Calculated properties

According to ωB97M-V/SMD//B3LYP-D4 with no outer waters, aqueous [In(C2H7NO)2(H2O)2]³⁺ (distorted octahedral, singlet, ligand bound by 2 alcohol OH and 2 amine N, protonated at coordinated alcohol O ×2; ligand, in any protonation state: ethanolamine) has a lowest Wiberg bond order from In to the ligand's amine N of 0.41, a highest Wiberg bond order from In to the ligand's amine N of 0.42, a lowest Wiberg bond order from In to the ligand's alcohol OH of 0.28, a highest Wiberg bond order from In to the ligand's alcohol OH of 0.29, a lowest Wiberg index between indium and an aqua ligand of 0.31 and a largest Wiberg index between indium and any aqua ligand of 0.32.